Simulation summary

At the PBE+D3(BJ) level, a nanosheet of monoclinic SnSSe (Cm) (1 monolayer) (remark: doubtful) shows an electron effective mass of 0.35 m₀. At the DFT (PBEsol) level, trigonal Al4GaB7N12 (P3m1) shows an electron effective mass of 0.44 m₀. According to optB88-vdW, monoclinic InScAl2O6 (Cm) has an electron effective mass of 0.39 m₀. According to DFT-LDA, orthorhombic Sn2SiGeO8 (Imm2) has an electron effective mass of 0.24 m₀. According to DFT-LDA, a nanosheet of monoclinic Sb4Se3Te3 (P2/m) (1 monolayer) has an electron effective mass of 0.11 m₀. At the DFT (PBEsol) level, orthorhombic Cs2LiVO4 (Cmc2_1) shows an electron effective mass of 3.68 m₀. At the PW91 level, CsPbBrCl2 perovskite (P4/mmm) shows an electron effective mass of 0.23 m₀. At the DFT (PBEsol) level, Ga2AlPAs2 (P3m1) shows an electron effective mass of 0.07 m₀. At the DFT (PBE) level, a nanosheet of PbBi2Te4 shows an electron effective mass of 0.10 m₀. According to DFT (PBE), monoclinic Al5GaPAs2Sb3 (Pm) has an electron effective mass of 0.11 m₀. At the DFT (PBEsol) level, a nanosheet of Mo2S3Se shows an electron effective mass of 0.48 m₀. According to r2SCAN meta-GGA, orthorhombic SnGeSi14 (Amm2) has an electron effective mass of 0.28 m₀.